First-principles data

* Mo (molybdenum) (No. 229), interstitial-interstitial C–O complex, 3.81 Å pair in a 108-site cell, first shells of 6 Mo for C and 4 Mo for O, 1 host atom common to both: DFT (r2SCAN) change in the relaxation volume on pairing 0.3 Å³, largest displacement of a host atom 0.38 Å, Bader charge of C -1.50 e, shortest C-Mo distance 1.96 Å, Bader charge of O -1.25 e, shortest O-Mo distance 1.93 Å